KSrTiF6 (Imma) by r²SCAN+U -> volume 16.5 Å³/atom
CrVO4 (P21) by HSE06 -> computed least direct gap 2.12 eV
Sn2Se3S (Pmn21) by HSE06 -> computed least direct gap 1.34 eV, computed band gap with spin-orbit coupling 1.17 eV, computed least direct gap with spin-orbit coupling 1.24 eV
Nb3IrS8 (C2/m) by r²SCAN+rVV10 -> mean interband ε2 from 800 to 2500 nm 12
Ru3Ta (I4/mmm) by r2SCAN -> wavelength (dip in reflectance) 480 nm, reflectance (dip in reflectance) 61 %
SnTlLiS2 (C2/m) by r²SCAN+rVV10 -> energy above hull 59 meV/atom, cohesive energy 3.45 eV/atom, density 5.35 g/cm³, formation energy with spin-orbit coupling -0.702 eV/atom
Co2FeAl (P4/mmm) by r2SCAN -> bulk modulus 202 GPa
Ga2PdIrSr (I-4m2) by r2SCAN -> quadrupole coupling size (Pd) 70.3 MHz, highest NQR line (Pd) 21.1 MHz, field gradient Vzz (Ga) -4.43 ×10²¹ V/m², field gradient's asymmetry (Ga) 0.22, quadrupole coupling size (Ga) 18.3 MHz, highest NQR line (Ga) 9.23 MHz
Pt5TiMg4 (P4/mmm) by r2SCAN -> formation energy -0.93 eV/atom
KPrS2 (R-3m) by GW (G0W0 from r²SCAN) (remark: 4f levels left out) -> computed band gap 3.91 eV
TiNbCu2Ge4 (P4mm) by r2SCAN -> bulk modulus 140 GPa
Na4Ge2Te5 (P-1) by HSE06 -> computed least direct gap 1.76 eV, computed band gap with spin-orbit coupling 1.63 eV, computed least direct gap with spin-orbit coupling 1.73 eV
In8RhSc2 (P4/mmm) by r2SCAN -> interband ε2 (3 eV) 15, interband ε2 (5 eV) 7.9
AgAsO2 (C2) by r²SCAN shifted to the HSE06 gap -> refractive index at long wavelengths 2.00, electronic permittivity 3.99, refractive index at 589 nm 2.06, birefringence at long wavelengths 0.110, birefringence at 589 nm 0.130, Abbe number 22
K2ScPuS4 (P2/m) by r²SCAN+rVV10 -> volume 24.8 Å³/atom
Cu4Yb2As3 (P-62m) by r2SCAN -> colour CIELAB (L*) 71, colour CIELAB (a*) -3, colour CIELAB (b*) -5, colour CIELAB (C*) 6
CaSc5Zn6 (Immm) by r2SCAN -> colour CIELAB (L*) 75, colour CIELAB (a*) 2, colour CIELAB (b*) 1, colour CIELAB (C*) 3
SnAuV6 (Pm-3) by r2SCAN -> unscreened plasma energy of free electrons 1.73 eV, lowest plasmon 17.21 eV, sunlight absorbed by an opaque piece 41 %, daylight through a 10 nm film 16 %, mean interband ε2 from 800 to 2500 nm 44
Co3Fe (Pm-3m) by r2SCAN -> volume 11.1 Å³/atom
C16H18CuN4O12 (P-1) by r²SCAN+rVV10 -> hole mass (along a) 42 m_e
PaSb2 (P4/nmm) by r²SCAN+rVV10 -> electrons per atom (filled shells, Pa 6d) 3.1, electrons per atom (filled shells, Pa 5f) 1.7, band centre from the Fermi level (filled shells, Pa 5f) -1.19 eV, electrons per atom (filled shells, Sb 5s) 1.5, band centre from the Fermi level (filled shells, Sb 5s) -9.48 eV, electrons per atom (filled shells, Sb 5p) 3.2
Au4Sr2GeSb3 (P-4m2) by r²SCAN+rVV10 -> formation energy -0.55 eV/atom
PdCoCa2N (P4/mmm) by r2SCAN -> nearest neighbours (Co–N) 1.77 Å, nearest neighbours (Ca–N) 2.50 Å, nearest neighbours (Ca–Pd) 3.06 Å
Cr2InNa3O6 (C2/m) by r²SCAN+U -> hole mass (at 2° from the normal to the ab plane) 12 m_e, hole mass (across that direction) 3.7 m_e